Simulation summary

- YFeF6 (space group C2/m), sheet, 1 layer: hybrid DFT (HSE06) ionisation energy 10.3 eV
- potassium silver cobalt hydride (K2AgCoH6) (space group P-3m1), (11-20) facet, 8.4 Å film: HISS theoretical E_gap 3.4 eV
- yttrium iridium silicide (Y4IrSi7) (space group Cmcm), far pair: optB88-vdW (remark: doubtful) N(E) within ~0.4 eV of E_F 0.352 states/eV per atom
- ordered Nb2Mn3Si0.5Ge0.5 (space group P-3m1): hybrid DFT (HSE06) (remark: doubtful) cell volume per atom 16 Å3/atom
- magnesium beryllium selenide (MgBe2Se3) (space group Cc), (010) facet, 5.8 Å film: revTPSS theoretical lowest direct band-gap energy E_dir 2.594 eV
- B2 InRh, Ta at the Rh position (TaRh), 1 in 16: DFT-PBEsol substitution energy E_sub 2.3 eV
- vanadium tantalum oxide (VTaO4) (space group I-4m2): DFT-PBEsol N(E) within ~0.4 eV of E_F 0.486 states/eV per atom, DOS spin polarization near E_F 91.12 %, maximum local spin moment 1.546 Bohr magnetons
- Mg8S3O2SeTe2 (space group Pmm2): DFT-PBEsol (remark: doubtful: the gap is so narrow that the bands may be crossed or inverted) theoretical E_gap 0.0 eV